Simulation summary

Formula, System, Functional, Remark, Result
amorphous SiO₂ surface with an OH density of 4.1 nm⁻², "tricarbonyl(trimethylenemethane)ruthenium adsorbed on a full inhibitor layer of CF3COOH (bound by CF3COOH + OH* → C2O2F3* + H2O; 3.4 per nm²), less one molecule per cell,, 1.45 nm² cell, gas at 10 Pa", transition-state theory on rev-vdW-DF2//r²SCAN+rVV10, not checked against measurements; one patch of a glass that a learned potential made; the slab has a lower form; with estimated vibrations, "log10 θeq of the intact molecule at 250 °C, neglecting reactions -9.3"
amorphous HfO2 with 6.7 OH per nm², "(cyclopentadienyl)tris(dimethylamido)hafnium adsorbed on a full inhibitor layer of butyltrihydroxysilane (bound by Si(nBu)(OH)3 + OH* → SiC4H11O3* + H2O; 4.2 per nm²), 1.19 nm² cell, gas at 10 Pa", transition-state theory on ωB97M-V//r²SCAN+rVV10, not checked against measurements; one patch of a glass that a learned potential made; the reference layer relaxed to a lower form; with estimated vibrations, "log10 θeq of the intact molecule at 250 °C, neglecting reactions -6.8"
amorphous Al2O3 with 7.2 OH per nm², "MoO2Cl2 adsorbed on a full inhibitor layer of pyrrole (bound by pyrrole + OH* → C4H4N* + H2O; 2.7 per nm²), less one molecule per cell,, 1.11 nm² cell, gas at 10 Pa", transition-state theory on optB88-vdW//r²SCAN+rVV10, not checked against measurements; one patch of a glass that a learned potential made; the slab has a lower form; with estimated vibrations, "log10 θeq of the intact molecule at 400 °C, neglecting reactions -5.0"
clean (0001) surface of ruthenium, "tetrakis(dimethylamido)hafnium adsorbed on a full inhibitor layer of trichloro(propyl)silane (bound by Si(nPr)Cl3 → SiC3H7Cl* + 2 Cl*; 1.3 per nm²), less one molecule per cell,, 1.57 nm² cell, gas at 10 Pa", transition-state theory on r²SCAN+rVV10, "not checked against measurements; the inhibitors move aside, over an unknown barrier; with estimated vibrations", "log10 θeq of the intact molecule at 250 °C, neglecting reactions 0.0"
clean (110) surface of tungsten, "methoxo(methyl)bis(methylcyclopentadienyl)hafnium adsorbed on a full inhibitor layer of (dimethylamino)trimethylsilane (bound by SiMe3(NMe2) → SiC5H14N* + ½ H2; 2.0 per nm²), 1.48 nm² cell, gas at 10 Pa", transition-state theory on optB88-vdW//r²SCAN+rVV10, not checked against measurements; with estimated vibrations, "log10 θeq of the intact molecule at 250 °C, neglecting reactions -8.2"
hydroxylated m-ZrO₂(1̄11) with 4.5 bridging OH/nm², "MoO2Cl2 adsorbed on a full inhibitor layer of acetic acid (bound by AcOH + OH* → C2H3O2* + H2O; 4.5 per nm²), 1.33 nm² cell, gas at 10 Pa", transition-state theory on r²SCAN+rVV10, not checked against measurements; with estimated vibrations, "log10 θeq of the intact molecule at 400 °C, neglecting reactions -0.8"
bare TiN(100) slab, "H2O adsorbed on a full inhibitor layer of acetylacetone (enol) (bound by Hacac → C5H7O2* + ½ H2; 3.4 per nm²), 1.78 nm² cell, gas at 10 Pa", transition-state theory on r²SCAN+rVV10, this method missed its lab check on layers' densities and losses, "log10 θeq of the intact molecule at 250 °C, neglecting reactions -1.9"
clean (111) surface of copper, "pentakis(dimethylamido)tantalum adsorbed on a full inhibitor layer of acetic acid (bound by AcOH → C2H3O2* + ½ H2; 6.7 per nm²), less one molecule per cell,, 1.48 nm² cell, gas at 10 Pa", transition-state theory on optB88-vdW//r²SCAN+rVV10, not checked against measurements; with estimated vibrations, "log10 θeq of the intact molecule at 250 °C, neglecting reactions -6.6"
amorphous Si3N4 with 4.3 NH2 and 4.3 NH per nm², "bis(acetylacetonato)dioxomolybdenum adsorbed on a full inhibitor layer of acetic acid (bound by AcOH + NH2* → C2H3O2* + NH3; 4.3 per nm²), 1.16 nm² cell, gas at 10 Pa", transition-state theory on optB88-vdW//r²SCAN+rVV10, not checked against measurements; one patch of a glass that a learned potential made; the slab has a lower form; with estimated vibrations, "log10 θeq of the intact molecule at 250 °C, neglecting reactions -3.4"